Simulation summary

Formula & Case & Theory & Remark & pre-reactive complex energy relative to the separated reactants (free molecule and empty glass) [eV] \\
\hline
hydrogenated amorphous silicon (a-Si:H) containing 10% hydrogen (H$_{12}$Si$_{108}$ supercell) & reaction Si-Si + CH3OH → Si-OCH3 + H-Si of one molecule with one Si-Si bond, at one 2.38 Å bond picked as typical, with the attacked Si bonded to 4 Si, and the leaving Si to 4 Si at angles of 96°, 110° and 131° to the bond & rev-vdW-DF2 on r2SCAN+rVV10 geometries & not checked against measurements; a learned potential made the glass; some cells of the glass have a lower form & -0.04 \\